Relaxed structures from a DFT study of HBr adsorbed on hydroxylated monoclinic ZrO2(-111), with 2.3 terminal OH, 2.3 bridging OH and 2.3 H2O per nm²

They can include metastable forms and reference structures, such as a clean host or a free molecule. Learned potentials proposed many of the starting structures, and made any amorphous part.

A slab (BrH25O84Zr36), relaxed in r2SCAN+rVV10 with the first 54 atoms held:
146
Lattice="11.9703 0 0 -4.9808 11.1149 0 0 0 28" pbc="T T F"
H 5.86 0.413 5.001
H 0.212 4.119 5
H 6.529 7.819 5
H 2.756 1.686 5.136
H 9.077 5.382 5.142
H 3.428 9.094 5.138
O 3.111 2.58 5.241
H 2.304 3.185 5.204
O -2.541 6.278 5.242
H 8.622 6.88 5.203
O 3.781 9.988 5.242
H 2.974 10.592 5.203
O 6.649 0.411 5.551
O 0.999 4.117 5.552
O 7.317 7.815 5.551
H 7.423 2.475 5.791
H 1.771 6.178 5.792
H -3.879 9.885 5.791
O 7.936 3.178 6.227
O 2.284 6.881 6.227
O -3.366 10.587 6.227
O 10.723 0.509 6.805
O 5.073 4.215 6.805
O -0.578 7.92 6.805
O 4.259 0.51 6.94
O -1.391 4.214 6.941
O 4.928 7.92 6.941
Zr 3.949 6.026 7.35
Zr -1.702 9.731 7.35
Zr 9.599 2.321 7.351
Zr 3.822 2.596 7.441
Zr -1.828 6.301 7.441
Zr 4.492 10.006 7.441
O 8.315 0.715 7.514
O 2.665 4.42 7.515
O -2.986 8.125 7.513
Zr 6.312 0.16 7.612
O 1.773 2 7.566
Zr 0.662 3.865 7.612
O 8.094 5.705 7.568
Zr 6.982 7.569 7.612
O 2.442 9.41 7.565
Zr 0.514 0.441 7.912
Zr 6.833 4.146 7.912
Zr 1.183 7.851 7.912
O 5.869 2.146 8.228
O 0.219 5.851 8.228
O 6.539 9.556 8.228
O -0.573 2.288 8.497
O 5.747 5.994 8.497
O 0.096 9.698 8.497
O 8.567 3.174 8.825
O 2.917 6.88 8.825
O -2.733 10.584 8.825
O 3.78 2.911 9.499
O -1.867 6.63 9.49
O 4.448 10.322 9.487
O 6.68 0.22 9.878
O 1.033 3.911 9.881
O 7.35 7.609 9.877
O 0.218 0.339 10.048
O 6.543 4.041 10.052
O 0.886 7.745 10.052
Zr 5.512 2.046 10.391
Zr -0.131 5.752 10.401
Zr 6.193 9.451 10.396
O 4.239 0.459 10.608
O -1.409 4.159 10.576
O 4.914 7.868 10.617
Zr -0.259 2.353 10.658
Zr 6.057 6.061 10.673
Zr 0.415 9.762 10.663
Zr 8.6 3.582 10.837
Zr 2.936 7.273 10.843
Zr -2.714 10.974 10.848
O 9.741 1.744 10.883
O 4.091 5.439 10.867
O -1.543 9.14 10.901
Zr 8.475 0.143 11.067
Zr 2.814 3.86 11.091
Zr -2.829 7.553 11.081
O 1.778 1.869 11.438
O 8.098 5.579 11.443
O 2.46 9.286 11.425
O 7.312 2.016 11.638
O 1.666 5.706 11.617
O -3.987 9.408 11.6
O 4.57 2.958 12.008
O -1.141 6.585 12
O 5.219 10.375 11.976
O -0.22 2.834 12.68
O 6.096 6.474 12.701
O 0.483 10.262 12.669
O 8.945 3.662 12.98
O 3.304 7.361 12.976
O -2.371 11.051 12.99
O 8.124 0.065 13.231
O 2.461 3.762 13.244
O -3.175 7.48 13.255
Zr 1.51 1.779 13.583
Zr 7.84 5.491 13.587
O 0.846 7.644 13.575
Zr 2.18 9.163 13.576
O 0.225 0.21 13.778
Zr 7.697 2.063 13.778
O 6.595 3.908 13.941
Zr 2.054 5.789 13.855
Zr -3.628 9.467 13.856
Zr 4.525 3.321 14.03
Zr -1.106 7.052 14.037
O 6.348 8.896 14.023
Zr 5.19 10.733 14.017
O 5.744 1.497 14.144
Zr -1.237 3.621 14.193
O 0.107 5.222 14.22
Zr 5.028 7.311 14.194
Zr -0.589 11.018 14.152
O 4.13 5.35 14.423
O 9.662 1.737 14.544
O -1.566 9.132 14.505
O 3.285 1.697 14.671
O -2.373 5.414 14.695
O 3.946 9.156 14.672
O 0.331 2.578 15.259
O 6.696 6.394 15.304
O 1.021 10.021 15.272
O 2.193 6.8 15.674
H 7.21 7.057 15.789
H 0.902 3.043 15.92
O -3.908 9.403 15.927
H 1.571 10.552 15.86
O 7.447 1.975 16.089
H 0.715 7.079 16.078
O -0.27 7.352 16.125
H 11.294 0.703 16.192
H 5.581 4.46 16.248
H -0.218 8.318 16.188
O 5.95 10.917 16.178
O 5.243 3.55 16.304
H 6.757 10.317 16.254
H 6.654 2.471 16.396
H 2.538 6.206 16.365
H -3.128 9.421 16.488
H 8.193 2.152 16.67
H 4.371 3.622 16.807
Br 2.362 3.981 17.272

A slab (BrH25O84Zr36), relaxed in r2SCAN+rVV10 with the first 54 atoms held:
146
Lattice="11.9703 0 0 -4.9808 11.1149 0 0 0 28" pbc="T T F"
H 5.86 0.413 5.001
H 0.212 4.119 5
H 6.529 7.819 5
H 2.756 1.686 5.136
H 9.077 5.382 5.142
H 3.428 9.094 5.138
O 3.111 2.58 5.241
H 2.304 3.185 5.204
O -2.541 6.278 5.242
H 8.622 6.88 5.203
O 3.781 9.988 5.242
H 2.974 10.592 5.203
O 6.649 0.411 5.551
O 0.999 4.117 5.552
O 7.317 7.815 5.551
H 7.423 2.475 5.791
H 1.771 6.178 5.792
H -3.879 9.885 5.791
O 7.936 3.178 6.227
O 2.284 6.881 6.227
O -3.366 10.587 6.227
O 10.723 0.509 6.805
O 5.073 4.215 6.805
O -0.578 7.92 6.805
O 4.259 0.51 6.94
O -1.391 4.214 6.941
O 4.928 7.92 6.941
Zr 3.949 6.026 7.35
Zr -1.702 9.731 7.35
Zr 9.599 2.321 7.351
Zr 3.822 2.596 7.441
Zr -1.828 6.301 7.441
Zr 4.492 10.006 7.441
O 8.315 0.715 7.514
O 2.665 4.42 7.515
O -2.986 8.125 7.513
Zr 6.312 0.16 7.612
O 1.773 2 7.566
Zr 0.662 3.865 7.612
O 8.094 5.705 7.568
Zr 6.982 7.569 7.612
O 2.442 9.41 7.565
Zr 0.514 0.441 7.912
Zr 6.833 4.146 7.912
Zr 1.183 7.851 7.912
O 5.869 2.146 8.228
O 0.219 5.851 8.228
O 6.539 9.556 8.228
O -0.573 2.288 8.497
O 5.747 5.994 8.497
O 0.096 9.698 8.497
O 8.567 3.174 8.825
O 2.917 6.88 8.825
O -2.733 10.584 8.825
O 3.771 2.891 9.493
O -1.879 6.599 9.493
O 4.441 10.304 9.494
O 6.673 0.199 9.88
O 1.023 3.902 9.877
O 7.344 7.608 9.88
O 0.222 0.333 10.048
O 6.54 4.038 10.047
O 0.89 7.746 10.049
Zr 5.518 2.041 10.4
Zr -0.134 5.747 10.399
Zr 6.186 9.453 10.4
O 4.249 0.457 10.66
Zr -0.257 2.344 10.658
O -1.402 4.162 10.658
Zr 6.064 6.048 10.659
O 4.92 7.867 10.66
Zr 0.411 9.757 10.673
O 9.735 1.735 10.837
Zr 8.588 3.554 10.846
O 4.086 5.44 10.835
Zr 2.937 7.262 10.843
O -1.565 9.144 10.843
Zr -2.709 10.965 10.848
Zr 8.47 0.15 11.078
Zr 2.82 3.856 11.072
Zr -2.831 7.557 11.075
O 1.787 1.857 11.446
O 8.108 5.56 11.447
O 2.458 9.271 11.445
O 7.308 1.996 11.615
O 1.659 5.705 11.605
O -3.988 9.409 11.613
O 4.572 3.003 11.984
O -1.084 6.705 11.983
O 5.239 10.415 11.985
O -0.254 2.694 12.689
O 6.069 6.394 12.69
O 0.416 10.109 12.707
O 8.911 3.606 13.005
O 3.265 7.31 12.998
O -2.379 11.022 13.017
O 8.119 0.042 13.238
O 2.463 3.756 13.222
O -3.191 7.444 13.232
Zr 1.496 1.754 13.582
Zr 7.822 5.453 13.589
Zr 2.174 9.157 13.582
O 0.251 0.185 13.94
Zr 7.67 2.018 13.874
O 6.568 3.889 13.94
Zr 2.019 5.727 13.86
O 0.919 7.59 13.928
O 6.336 8.875 13.947
Zr -3.625 9.428 13.861
O 5.66 1.462 13.981
Zr 4.514 3.31 14.023
O 0.013 5.168 13.952
Zr -1.139 7.001 14.025
Zr 5.187 10.708 14.031
Zr -1.274 3.577 14.163
Zr 5.05 7.284 14.16
Zr -0.605 10.988 14.206
O -1.578 9.063 14.533
O 9.721 1.674 14.556
O 4.068 5.381 14.553
O 3.251 1.725 14.679
O -2.388 5.391 14.698
O 3.938 9.093 14.689
O 0.405 2.732 15.273
O 6.723 6.434 15.272
O 1.112 10.097 15.266
H 0.917 3.451 15.687
H 7.239 7.145 15.694
H 1.611 10.803 15.712
O 7.331 1.754 15.936
O 1.672 5.432 15.921
O -3.98 9.136 15.918
O 5.215 3.308 16.246
O -0.395 7.047 16.24
H 0.02 7.922 16.239
O 5.896 10.703 16.243
H 11.242 0.478 16.345
H 6.018 2.7 16.281
H 5.575 4.2 16.343
H 0.382 6.408 16.276
H 6.697 10.091 16.27
H 8.127 1.756 16.476
H 2.469 5.423 16.46
H -3.188 9.166 16.463
Br 3.737 0.288 17.23
H -0.706 10.246 17.868

A slab (BrH25O84Zr36), relaxed in r2SCAN+rVV10 with the first 54 atoms held:
146
Lattice="11.9703 0 0 -4.9808 11.1149 0 0 0 28" pbc="T T F"
H 5.86 0.413 5.001
H 0.212 4.119 5
H 6.529 7.819 5
H 2.756 1.686 5.136
H 9.077 5.382 5.142
H 3.428 9.094 5.138
O 3.111 2.58 5.241
H 2.304 3.185 5.204
O -2.541 6.278 5.242
H 8.622 6.88 5.203
O 3.781 9.988 5.242
H 2.974 10.592 5.203
O 6.649 0.411 5.551
O 0.999 4.117 5.552
O 7.317 7.815 5.551
H 7.423 2.475 5.791
H 1.771 6.178 5.792
H -3.879 9.885 5.791
O 7.936 3.178 6.227
O 2.284 6.881 6.227
O -3.366 10.587 6.227
O 10.723 0.509 6.805
O 5.073 4.215 6.805
O -0.578 7.92 6.805
O 4.259 0.51 6.94
O -1.391 4.214 6.941
O 4.928 7.92 6.941
Zr 3.949 6.026 7.35
Zr -1.702 9.731 7.35
Zr 9.599 2.321 7.351
Zr 3.822 2.596 7.441
Zr -1.828 6.301 7.441
Zr 4.492 10.006 7.441
O 8.315 0.715 7.514
O 2.665 4.42 7.515
O -2.986 8.125 7.513
Zr 6.312 0.16 7.612
O 1.773 2 7.566
Zr 0.662 3.865 7.612
O 8.094 5.705 7.568
Zr 6.982 7.569 7.612
O 2.442 9.41 7.565
Zr 0.514 0.441 7.912
Zr 6.833 4.146 7.912
Zr 1.183 7.851 7.912
O 5.869 2.146 8.228
O 0.219 5.851 8.228
O 6.539 9.556 8.228
O -0.573 2.288 8.497
O 5.747 5.994 8.497
O 0.096 9.698 8.497
O 8.567 3.174 8.825
O 2.917 6.88 8.825
O -2.733 10.584 8.825
O 3.772 2.898 9.491
O -1.878 6.609 9.489
O 4.441 10.296 9.486
O 6.679 0.187 9.874
O 1.028 3.907 9.879
O 7.335 7.608 9.885
O 0.223 0.34 10.046
O 0.893 7.741 10.049
O 6.537 4.047 10.051
Zr 5.524 2.035 10.383
Zr -0.137 5.751 10.396
Zr 6.191 9.453 10.397
O 4.252 0.453 10.64
O -1.407 4.164 10.626
Zr -0.258 2.349 10.655
Zr 6.056 6.062 10.709
O 4.917 7.862 10.678
Zr 0.415 9.746 10.658
O 9.741 1.738 10.848
Zr 8.583 3.568 10.835
O -1.56 9.145 10.842
Zr -2.71 10.968 10.84
O 4.085 5.433 10.856
Zr 2.947 7.249 10.86
Zr 8.476 0.15 11.06
Zr 2.816 3.853 11.076
Zr -2.835 7.566 11.072
O 1.797 1.865 11.445
O 8.095 5.578 11.443
O 2.471 9.246 11.457
O 7.309 2.006 11.591
O 1.657 5.707 11.619
O -3.989 9.412 11.599
O 4.569 2.974 11.97
O -1.099 6.684 11.978
O 5.234 10.396 11.968
O -0.224 2.765 12.673
O 0.429 10.113 12.68
O 6.041 6.398 12.767
O 8.918 3.619 12.976
O -2.369 11.013 12.99
O 3.302 7.271 13.101
O 8.12 0.072 13.194
O 2.509 3.77 13.246
O -3.182 7.476 13.231
Zr 1.505 1.76 13.572
Zr 7.811 5.455 13.575
Zr 2.179 9.163 13.582
O 0.229 0.228 13.77
Zr 7.686 2.023 13.84
O 5.678 1.423 13.931
O 6.576 3.844 13.93
Zr 1.967 5.742 13.876
O 0.896 7.607 13.865
Zr -3.604 9.468 13.867
Zr 4.56 3.181 13.996
O 0.02 5.184 13.971
Zr -1.154 7.018 14.021
O 6.368 8.935 14.044
Zr 5.19 10.782 14.003
Zr -1.282 3.597 14.145
Zr -0.602 10.947 14.168
Zr 5.096 7.422 14.322
O 9.718 1.719 14.526
O -1.558 9.063 14.526
O 3.946 9.214 14.626
O 3.273 1.651 14.677
O 4.096 5.269 14.664
O -2.386 5.385 14.678
O 6.828 6.401 15.198
O 0.382 2.693 15.263
O 1.084 10.116 15.262
H 4.136 5.365 15.633
H 1.604 10.824 15.689
H 0.9 3.329 15.78
O 7.333 1.64 15.891
O 1.683 5.63 15.941
O -3.785 9.782 15.902
H 7.116 6.611 16.089
H 11.153 0.758 16.238
H 0.37 6.45 16.232
O -0.466 7.035 16.208
O 5.909 10.943 16.176
H 6.035 2.524 16.262
O 5.218 3.122 16.255
H 6.781 10.435 16.256
H -0.139 7.933 16.352
H 8.107 1.619 16.462
H -3.076 9.559 16.507
H 5.536 3.967 16.598
H 2.365 5.94 16.556
Br 4.47 7.188 17.032

A slab (BrH25O84Zr36), relaxed in r2SCAN+rVV10 with the first 54 atoms held:
146
Lattice="11.9703 0 0 -4.9808 11.1149 0 0 0 28" pbc="T T F"
H 5.86 0.413 5.001
H 0.212 4.119 5
H 6.529 7.819 5
H 2.756 1.686 5.136
H 9.077 5.382 5.142
H 3.428 9.094 5.138
O 3.111 2.58 5.241
H 2.304 3.185 5.204
O -2.541 6.278 5.242
H 8.622 6.88 5.203
O 3.781 9.988 5.242
H 2.974 10.592 5.203
O 6.649 0.411 5.551
O 0.999 4.117 5.552
O 7.317 7.815 5.551
H 7.423 2.475 5.791
H 1.771 6.178 5.792
H -3.879 9.885 5.791
O 7.936 3.178 6.227
O 2.284 6.881 6.227
O -3.366 10.587 6.227
O 10.723 0.509 6.805
O 5.073 4.215 6.805
O -0.578 7.92 6.805
O 4.259 0.51 6.94
O -1.391 4.214 6.941
O 4.928 7.92 6.941
Zr 3.949 6.026 7.35
Zr -1.702 9.731 7.35
Zr 9.599 2.321 7.351
Zr 3.822 2.596 7.441
Zr -1.828 6.301 7.441
Zr 4.492 10.006 7.441
O 8.315 0.715 7.514
O 2.665 4.42 7.515
O -2.986 8.125 7.513
Zr 6.312 0.16 7.612
O 1.773 2 7.566
Zr 0.662 3.865 7.612
O 8.094 5.705 7.568
Zr 6.982 7.569 7.612
O 2.442 9.41 7.565
Zr 0.514 0.441 7.912
Zr 6.833 4.146 7.912
Zr 1.183 7.851 7.912
O 5.869 2.146 8.228
O 0.219 5.851 8.228
O 6.539 9.556 8.228
O -0.573 2.288 8.497
O 5.747 5.994 8.497
O 0.096 9.698 8.497
O 8.567 3.174 8.825
O 2.917 6.88 8.825
O -2.733 10.584 8.825
O 3.77 2.881 9.488
O -1.881 6.586 9.5
O 4.438 10.303 9.493
O 6.674 0.193 9.878
O 1.019 3.916 9.889
O 7.343 7.607 9.88
O 6.539 4.037 10.046
O 0.892 7.738 10.046
O 0.216 0.337 10.051
Zr 5.525 2.034 10.395
Zr -0.144 5.749 10.4
Zr 6.189 9.459 10.398
O 4.916 7.869 10.648
O 4.258 0.451 10.677
Zr -0.264 2.353 10.705
O -1.404 4.164 10.679
Zr 6.061 6.047 10.655
Zr 0.411 9.75 10.661
O 9.736 1.734 10.849
O 4.075 5.441 10.832
Zr 2.945 7.273 10.834
O -1.57 9.14 10.815
Zr -2.714 10.961 10.839
Zr 8.591 3.55 10.854
Zr 8.47 0.141 11.082
Zr 2.826 3.842 11.06
Zr -2.834 7.567 11.081
O 1.792 1.856 11.428
O 8.104 5.559 11.445
O 2.449 9.266 11.448
O 7.316 1.995 11.604
O 1.654 5.705 11.642
O -3.994 9.415 11.602
O 4.573 2.999 11.964
O -1.05 6.733 11.999
O 5.236 10.407 11.984
O -0.239 2.695 12.74
O 6.044 6.4 12.681
O 0.391 10.029 12.704
O 8.917 3.607 13.038
O 3.232 7.316 12.983
O -2.392 11.012 12.991
O 8.085 0.014 13.23
O 2.482 3.731 13.215
O -3.198 7.471 13.208
Zr 1.51 1.728 13.558
Zr 7.801 5.46 13.572
Zr 2.16 9.151 13.607
Zr 2.006 5.718 13.786
O 5.664 1.456 13.917
Zr 7.679 2.01 13.86
O 6.549 3.889 13.893
Zr -3.636 9.43 13.877
O 0.254 0.171 13.976
Zr 4.523 3.279 14.006
O 0.028 5.151 14.016
Zr -1.136 7.027 14.038
O 6.332 8.858 13.956
Zr 5.183 10.704 14.031
O 0.949 7.551 14.142
Zr 5.031 7.287 14.16
Zr -0.601 10.978 14.17
Zr -1.312 3.592 14.286
O 9.729 1.607 14.467
O -1.589 9.084 14.54
O 4.01 5.4 14.559
O -2.403 5.465 14.613
O 3.281 1.67 14.684
O 3.919 9.077 14.678
O 0.573 2.746 15.249
O 6.692 6.416 15.264
O 1.093 10.18 15.259
H 7.207 7.11 15.713
H 1.606 10.878 15.701
O 7.326 1.833 15.911
H 1.282 4.135 15.864
O -3.969 9.156 15.937
H 0.343 2.25 16.041
O 1.78 4.997 15.979
H 6.032 2.728 16.24
O 5.223 3.345 16.21
H 5.604 4.232 16.292
H 2.659 4.777 16.315
O -0.819 6.8 16.348
H 6.671 10.043 16.311
O 5.788 10.528 16.264
H 8.092 2.017 16.472
H -3.175 9.121 16.478
H -1.131 5.921 16.644
H 0.11 6.852 16.602
H 10.851 0.252 16.73
Br 10.202 3.586 17.046
